DFT results

MACE-MPA-0 (machine-learned potential) gives MnPd7 (space group I4/mmm) a bulk modulus K of 143 GPa.
r2SCAN gives Ba6MgZn2In3 (space group #71) a mass density of 4.879 g/cm3, an average nearest-neighbor distance of 3.604 Å and an average of the 8 shortest interatomic distances from the Mg site of 3.738 Å.
HSE06 gives FePd3Ni4 (space group #139) a cell volume per atom of 13.2 A^3/atom.
PBEsol predicts that pyrite-type ZnO2 has a cell volume per atom of 9.7 A^3/atom.